* H-covered Si(001)-(2×1) with unrebonded SB step edges, apart from the reacting sites, reaction SiH2CH3* + H* → SiH2* + CH4(g) (elimination from an adsorbed fragment; the group's CH3 leaves with the other site's H) at two neighbouring atoms of a step's edge (Si-SiH2CH3 and Si-H), 4.73 nm² cell: HSE06-D3(BJ)//r2SCAN+rVV10 (remark: not checked against measurements) reaction energy (to the separated products, at the best site found) 0.94 eV
* amorphous AlN, reaction Al-N + H2O → Al-OH + H-N of one molecule with one Al-N bond, at one 1.86 Å bond picked for a low transition state, with the attacked Al bonded to 4 N, and the leaving N to 4 Al at angles of 86°, 107° and 162° to the bond: r2SCAN+rVV10 (remark: this method missed its lab check on reaction energies; a learned potential made the glass; other bonds change too; the search is unsure in glasses with a metal; the molecule falls apart with no barrier; the attacked bond doesn't fully break) reaction energy (from the free gas and the empty glass, negative if favourable) -1.63 eV
* the reaction CH2NHC* → CHNHC* + H* on Ni(111): rev-vdW-DF2 (remark: not checked against measurements) reaction energy (each species adsorbed separately) 0.11 eV
* amorphous WO3 with 4.1 OH per nm² (a model of tungsten's native oxide), reaction [C4H9S]* + MoO2Cl2 → Cl* + [C4H9S]MoO2Cl at a full inhibitor layer of butanethiol (bound by BuSH + OH* → C4H9S* + H2O; 4.1 per nm²), less one molecule per cell,, 1.46 nm² cell: r2SCAN+rVV10 (remark: not checked against measurements; one patch of a glass that a learned potential made; other bonds change too; the separated products may be too high) reaction energy (from the separated reactants to the separated products) 0.22 eV
* amorphous SiO2 with 4.1 OH per nm², reaction O-[C3H9Si]* + Mo(NtBu)2(NMe2)2 → O-Mo(NtBu)2(NMe2)* + [C3H9Si]NMe2 (Mo(NtBu)2(NMe2)2 = bis(tert-butylimido)bis(dimethylamido)molybdenum) at a full inhibitor layer of (dimethylamino)trimethylsilane (bound by SiMe3(NMe2) + H* → SiC3H9* + C2H7N; 2.8 per nm²), 1.45 nm² cell: ωB97M-V//r2SCAN+rVV10 (remark: not checked against measurements; one patch of a glass that a learned potential made; the slab has a lower form) reaction energy (from the separated reactants to the adsorbed products) 0.89 eV, reaction energy (from the separated reactants to the separated products) -0.01 eV
* the reaction CNC(CH3)NC* + O* → CNC(CH2)NC* + OH* on Rh(111): r2SCAN+rVV10//rev-vdW-DF2 (remark: not checked against measurements; the slab's lower magnetic state isn't used) reaction energy (each species adsorbed separately) 1.05 eV
* the reaction CH3CH2CH2CH3* → CH3CH2CH2CH2* + H* on Ir(211): optB88-vdW//rev-vdW-DF2 (remark: not checked against measurements) reaction energy (each species adsorbed separately) -0.52 eV
* surface reaction Ta(CH3O)3(NH3)(ads) → Ta(CH3OH)(CH3O)2(NH2)(ads) on N-terminated ε-TaN(10-11): RPBE//rev-vdW-DF2 (remark: this method puts whole depositions too far uphill) reaction energy (each species adsorbed separately) 0.45 eV
* surface reaction SiHF3_ads → SiHF2_ads + F_ads on single-crystal Ru(0001): r2SCAN+rVV10//rev-vdW-DF2 (remark: not checked against measurements) reaction energy (each species adsorbed separately) -0.91 eV
* elementary step SiH3F* → SiH3* + F* at the Co/Si-terminated (100) surface of CoSi: RPBE//rev-vdW-DF2 (remark: not checked against measurements) reaction energy (each species adsorbed separately) 0.03 eV
* Cu2O(100) with 5.6 bridging OH per nm² (a model of copper's native oxide), carrying the product of O-H* + Ru(PhEt)(Et-chd) → O-Ru(PhEt)(Et-chd·H)*, reaction Ru(PhEt)(Et-chd·H)* + H2 → RuH(PhEt)* + Et-chd·H2, 1.43 nm² cell: optB88-vdW//r2SCAN+rVV10 (remark: not checked against measurements; the gaseous product is hardly bound there; the path was followed in a higher electronic state) reaction energy (from the separated reactants to the adsorbed products) 0.11 eV
* the reaction Mo(CH2CHCH2)* → Mo(CH2CHCH)* + H* on Mo(110): rev-vdW-DF2 (remark: this method puts whole depositions too far uphill) reaction energy (each species adsorbed separately) -0.23 eV
* pristine (100) surface of TiN, reaction [C5H7O2]* + MoOCl4 → Cl* + [C5H7O2]MoOCl3* at a full inhibitor layer of acetylacetone (enol) (bound by Hacac → C5H7O2* + ½ H2; 3.4 per nm²), 1.78 nm² cell: r2SCAN+rVV10 (remark: not checked against measurements; in the adsorbed product the ligand only bridges to the surface) reaction energy (from the separated reactants to the adsorbed products) -0.62 eV
* the reaction CH3CHCHC* → CH2CHCHC* + H* on Si-terminated C49-TiSi2(021) (axes a < c < b): r2SCAN+rVV10//rev-vdW-DF2 (remark: not checked against measurements) reaction energy (each species adsorbed separately) -0.08 eV
* methylated silica glass (SiCOH) with three Si atoms per methyl group (simulation cell Si30C10O55H30), reaction Si-O + H2 → Si-H + H-O of one molecule with one Si-O bond, at one 1.63 Å bond picked for a low product, with the attacked Si bonded to 3 O and 1 C, and the leaving O to 2 Si at an angle of 145° to the bond: r2SCAN+rVV10 (remark: this method missed its lab check on reaction energies; the glass is a bond-switching model) reaction energy (from the free gas and the empty glass, negative if favourable) 0.70 eV
* F-covered Nb(110) (3.3 F atoms per nm² on the terrace), etch step *NbO + *F → NbOF(g) (the Nb is an adatom, and takes F from the terrace), 1.23 nm² cell: rev-vdW-DF2//r2SCAN+rVV10 (remark: not checked against measurements; its electronic state is in doubt) reaction energy (to the adsorbed products, before desorption) 0.09 eV, reaction energy (to the adsorbed product in its lowest form found) -0.33 eV
* otherwise clean Si0.5Ge0.5(001)-2×1, strained to the lattice of Si (−2.0%), reaction SiCl3* → SiCl2* + Cl* (decomposition of an adsorbed fragment; the group's Cl moves to a surface Si atom that is two bonds from its site, and its Si atom bonds to a surface Ge atom that is two bonds from its site) at the two atoms of one dimer (Si-SiCl3 and Si-Cl), 2.36 nm² cell: RPBE//r2SCAN+rVV10 (remark: not checked against measurements; a state with two lone dangling bonds may have a lower, spin-polarized form; one random arrangement of the alloy; the reference surface relaxed to a lower form) reaction energy 0.21 eV
* the reaction cyclo[CH2CHCHCHCHCHCHCH]* → cyclo[CCHCH2CHCHCHCHCH]* + H* on Cu(111): RPBE//rev-vdW-DF2 (remark: not checked against measurements) reaction energy (each species adsorbed separately) 0.90 eV
* amorphous phase of Si3N4, reaction Si-N + HF → Si-F + H-N of one molecule with one Si-N bond, at one 1.75 Å bond picked as typical, with the attacked Si bonded to 4 N, and the leaving N to 3 Si at angles of 113° and 123° to the bond: r2SCAN+rVV10 (remark: this method missed its lab check on reaction energies; a learned potential made the glass; other bonds change too; the molecule splits at another bond first; the attacked bond doesn't fully break) reaction energy (from the free gas and the empty glass, negative if favourable) -0.17 eV
* elementary step CH2OH* → CHOH* + H* at the Al/Ir-terminated (110) surface of IrAl: rev-vdW-DF2 (remark: not checked against measurements) reaction energy (each species adsorbed separately) -0.28 eV
* amorphous Ta2O5, reaction Ta-O + NH3 → Ta-NH2 + H-O of one molecule with one Ta-O bond, at one 2.02 Å bond picked as typical, with the attacked Ta bonded to 6 O, and the leaving O to 2 Ta at an angle of 167° to the bond: r2SCAN+rVV10 (remark: this method missed its lab check on reaction energies; a learned potential made the glass; other bonds change too; the search is unsure in glasses with a metal; the attacked bond doesn't fully break) reaction energy (from the free gas and the empty glass, negative if favourable) 0.75 eV
* the reaction Al(CH3CH(CH2)CH3)3F* + TaF4* → Al(CH3CH(CH2)CH3)2F* + Ta(CH3CH(CH2)CH3)F4* on Al-terminated Al3Ta(110): RPBE//rev-vdW-DF2 (remark: this method puts whole depositions too far uphill) reaction energy (each species adsorbed separately) 0.01 eV
* Al–F bond cleavage in Al(N(CH3)2)F2* yielding Al(N(CH3)2)F* and F* on the Al/Co termination of CoAl(110): optB88-vdW//rev-vdW-DF2 (remark: this method puts whole depositions too far uphill) reaction energy (each species adsorbed separately) 0.68 eV
* step-and-terrace 4H-SiC(0001) surface, H-covered, with a step height of one bilayer, reaction H* + H* → H2(g) (recombinative desorption) at two neighbouring atoms of a step's edge (C-H and C-H), 2.62 nm² cell: r2SCAN+rVV10 (remark: not checked against measurements) reaction energy (to the separated products) 4.16 eV
* the reaction C2H4* → CH2CH* + H* on Ni-terminated δ-Ni2Si(100) (axes b < a < c): r2SCAN+rVV10//rev-vdW-DF2 (remark: not checked against measurements) reaction energy (each species adsorbed separately) 0.44 eV
* the reaction Ni(CH3N(CH3)CH2CHN(CH3)CH3)* → Ni* + CH3N(CH3)CH2CHN(CH3)CH3* on Si-terminated NiSi2(111): r2SCAN+rVV10//rev-vdW-DF2 (remark: this method puts whole depositions too far uphill) reaction energy (each species adsorbed separately) 0.19 eV
* reaction Al(C2H5)(Cp)* → Al(C2H5)* + (Cp)* on Al-terminated RuAl(100): optB88-vdW//rev-vdW-DF2 (remark: this method puts whole depositions too far uphill) reaction energy (each species adsorbed separately) 0.34 eV
* dissociation of adsorbed SiF2CH3 into adsorbed CH3 and adsorbed SiF2 on the Ru/Si-terminated (110) surface of CsCl-type RuSi: rev-vdW-DF2 (remark: not checked against measurements) reaction energy (each species adsorbed separately) 0.53 eV
* amorphous InGaZnO4 with 6.9 OH/nm², reaction O-H* + Ru(tmm)(CO)3 → O-Ru(CO)3(tmm·H)* (Ru(tmm)(CO)3 = tricarbonyl(trimethylenemethane)ruthenium) at a full inhibitor layer of (dimethylamino)trimethylsilane (bound by SiMe3(NMe2) + H* → SiC3H9* + C2H7N; 3.4 per nm²), less one molecule per cell,, 1.16 nm² cell: r2SCAN+rVV10 (remark: not checked against measurements; one patch of a glass that a learned potential made; the slab has a lower form) reaction energy (from the separated reactants to the adsorbed products) 1.19 eV
* elementary step WO2Cl2(ads) + H(ads) → WO2Cl(ads) + HCl(ads) on tetragonal WSi2(112) with Si termination: rev-vdW-DF2 (remark: this method puts whole depositions too far uphill) reaction energy (each species adsorbed separately) 0.99 eV
* hydroxylated rutile SnO2(110) with 4.7 on-top OH and 4.7 bridging OH per square nanometre, reaction O-H* + O-GaMe2* → (O)2GaMe* + CH4 (later ligand exchange; following O-H* + GaMe3 → O-GaMe2* + CH4; the grafted Ga is bonded to one O and one OH of the surface), 1.29 nm² cell: HSE06-D3(BJ)//r2SCAN+rVV10 (remark: not checked against measurements; sensitive to the slab's thickness) reaction energy (to the separated products, at the best site found) 0.39 eV
* reaction Ni(Cp)* → Ni(cyclo[CCHCHCHCH])* + H* on Al/Ni-terminated NiAl(110) precovered with 1.8 Ni(Cp) per nm², 1.64 nm² cell: rev-vdW-DF2 (remark: this method puts whole depositions too far uphill) reaction energy (each species adsorbed separately) 0.85 eV